{"compound": "Si-substituted Hf site at the (110) twin boundary of monoclinic-phase HfO₂", "system": "charge 0, one solute atom per 1.15 nm²", "method": "DFT (PBEsol)", "remark": "not checked against measurements", "segregation energy from a substitutional site in bulk HfO2 (negative if bound) (most stable site) [eV]": -0.99}